Computed values

amorphous Si3N4 surface terminated with 4.3 NH2 and 4.3 NH per nm², etch step (*N)3SiF + HF(g) → (*N)2SiF2 + *NH (HF breaking the Si-N back bond, with a neighbouring group of the surface as the proton's relay), central Si with r(Si–F) = 1.60 Å and r(Si–N) = 1.73, 1.76, 1.78 Å before reaction, scissile bond 1.78 Å, A_cell = 1.16 nm² / r2SCAN+rVV10 (remark: its edge-sharing tetrahedra may be unusually reactive; one patch of a glass that a learned potential made; one site of one small amorphous model; the surface is metastable, as it has a lower form) / equilibrium length of the product's new Si-F bond 1.59 Å / shorter of the two new N-H bond lengths in the product 1.01 Å / product N-H bond length, longer of two newly formed bonds 1.02 Å
(101) surface of α-cristobalite SiO2 with a single-silanol density of 4.9 nm⁻², etch step (*O)3Si(CF3) + HF(g) + H2O(g) → (*O)3SiF + CHF3(g) + H2O(g) (HF replacing CF3, with H2O as the proton's relay), 1.63 nm² slab model / r2SCAN+rVV10 / equilibrium length of the product's new Si-F bond 1.58 Å
H/Si(100)-(2×1) with H-Si-Si-H dimers, etch step (*Si)2(*SiH)SiF + HF(g) + H2O(g) → (*Si)(*SiH)SiF2 + *SiH + H2O(g) (HF breaking the Si-Si back bond, with H2O as the proton's relay; doped with P; P in place of a subsurface Si, two bonds from the site), 1.18 nm² slab model / r2SCAN+rVV10 (remark: for very heavy doping, and the dopant's effect is uncertain by about 0.1 eV) / equilibrium length of the product's new Si-F bond 1.62 Å / equilibrium length of the product's new Si-H bond 1.51 Å